Simulation summary

1T-HfSe2 (P-3m1) | rev-vdW-DF2 | G_VRH: 25.11 GPa | aggregate Young's modulus Y (VRH): 60.71 GPa | E − E(Pnma): -200.8 meV atom⁻¹ | ν_VRH: 0.209
BaMg2As2O8 (R-3) | SevenNet-0 (machine-learned potential) | G_VRH: 37.78 GPa | aggregate Young's modulus Y (VRH): 92.65 GPa | C11: 157.7 GPa | C12: 55.59 GPa | C13: 28.99 GPa | C33: 51.92 GPa
AgV5Nb3 (Imm2) | PET-OMat-S (machine-learned potential) | G_VRH: 33.73 GPa | aggregate Young's modulus Y (VRH): 94.62 GPa | ν_VRH: 0.403 | polycrystalline P-wave velocity: 5.237 km s⁻¹ | shear sound speed (polycrystalline): 2.114 km s⁻¹ | θ_D from elastic constants: 284.8 K
Zn4PdPt5 (P4/mmm) | MACE-MPA-0 (machine-learned potential) | G_VRH: 65.59 GPa | aggregate Young's modulus Y (VRH): 175.3 GPa | C11: 289.1 GPa | C12: 100.4 GPa | C13: 151.0 GPa | C33: 227.4 GPa